HSE03 gives the (110) face of Ni4AgAl5 (P4/mmm) (d_slab = 6.1 Å) a calculated E_g of 0.0 eV. PBE0 gives Sn incorporated on the Sb sublattice (site 2 of 5) in In2Ga4PSb5 (P3m1) (5% Sn doping) a calculated highest occupied to lowest unoccupied eigenvalue gap of 0.000 eV.